DFT results

## WNbRuNi (Pmmm, No. 47)
r²SCAN results
density: 12.63 g/cm³
mean distance to the nearest neighbour: 2.706 Å
lattice constant a: 3.795 Å
lattice constant b: 3.857 Å
lattice constant c: 3.920 Å
mean distance from the Nb site to its 12 nearest neighbours: 2.728 Å

## tetragonal PtO
r²SCAN results
density: 13.52 g/cm³
mean distance to the nearest neighbour: 2.050 Å
lattice constant a: 3.128 Å
lattice constant c: 5.302 Å
mean distance from the O site to its 4 nearest neighbours: 2.050 Å
observed: density = 14.1 g/cm³, a = 3.05, c = 5.35 Å (PtS type)